formula  system  functional  remark  number of contacts per unit area between film N and electrode Pt atoms [per nm²]  minimum d(N–Pt) across the interface (film N, electrode Pt) [Å]  mean separation of film N and electrode Pt atoms in contact across the interface [Å]  number of contacts per unit area between film Al and electrode Pt atoms [per nm²]  minimum d(Al–Pt) across the interface (film Al, electrode Pt) [Å]  mean separation of film Al and electrode Pt atoms in contact across the interface [Å]
short-circuited metal-insulator-metal stack (metal: Pt(111), insulator: wurtzite AlN(0001))  8 cation planes thick, fcc Pt strained to fit the film, abrupt single-domain model, at the interface that the polarization points away from  r2SCAN+rVV10  not checked against measurements; an electrode reconstructed  12.0  2.16  2.17  28.0  2.78  3.00
short-circuited metal-insulator-metal stack (metal: Pt(111), insulator: wurtzite Al$_{0.67}$Sc$_{0.33}$N(0001))  8 cation planes thick, ordered alloy with zigzag chains of the rarer cation, fcc Pt strained to fit the film, abrupt single-domain model, with 1/3 N added for each outermost cation at its top interface, polarized toward the top interface, at the interface that the polarization points toward  r2SCAN+rVV10  not checked against measurements  10.9  1.98  1.98  3.6  2.61  2.61